Calculated properties

| formula | space group | case | functional | remark | result | measured |
|---|---|---|---|---|---|---|
| Al2CTe(11-20) surface | #160 | 12.7 Å thick | HSEsol | - | ionization energy 4.92 eV | - |
| SnAlSrH(11-20) surface | #156 | 6.7 Å thick | DFT-PBEsol | - | electron affinity 3.61 eV | - |
| Si4Ge3Sn | #156 | neutral vacant silicon site (next to 4 Si), supercell size: 32 atoms | GFN1-xTB (tight binding) | - | density of states within about 0.4 eV of the Fermi level 0.265 states/eV per atom | - |
| Zr3Hf3SiC2N3 | #8 | - | PET-OMAD-S (machine-learned potential) | without LO-TO splitting | top optical phonon 577 cm-1 | - |
| beta-zirconium chloronitride | - | isolated sheet, 2 monolayers | DFT (LDA) | - | ionization energy 6.84 eV | - |
| Co2MnGe | #225 | manganese-site vanadium, V doping level: 25% | TPSS | - | density of states within about 0.4 eV of the Fermi level 0.389 states/eV per atom; spin polarisation near the Fermi level 78.07 %; net spin moment of the cell 18 μB; largest spin moment on one atom 3.147 μB | - |
| SnP3 (tin triphosphide) | #166 | neutral antisite tin on the phosphorus sublattice, supercell size: 32 atoms | DFT (LDA) | - | density of states within about 0.4 eV of the Fermi level 0.220 states/eV per atom | - |
| BN | P-6m2 | sheet, 3 layers | rVV10 | - | electron affinity 1.44 eV | BN (cubic, F-43m): electron affinity = -0.3 eV |
| Ga2TeSe | #156 | isolated sheet, number of layers: 1 | PBE+D3(BJ) | - | energy of formation -0.34 eV/atom | - |
| Ga5P2As2Sb(11-20) surface | #160 | 6.1 Å thick | DFT (LDA) | - | ionization energy 5.22 eV | - |
| TiGeSi2O8 | #5 | - | MACE-MPA-0 (machine-learned potential) | - | elastic Debye temperature 410.7 K | - |
| InAl3Ga2As6 | P3m1 | - | DFT-PBEsol | - | energy of mixing from InGa5As6 and InAl5As6 in the P3m1 structure 1.372 meV/atom | - |